[BLYP] Fe1 O6 Pb2 Ta1 (No. 225): net magnetic moment = 0.5 μB per atom
[DFT (LDA)] (010)-oriented Bi1 In2 Sb1 surface (No. 11), 4.8 Å thick layer (remark: doubtful: the cells may differ in a second way, such as a distortion that only some of them made, so their differences needn't come from the stated change): density of states within about 0.2 eV of the Fermi level = 0.231 states/eV per atom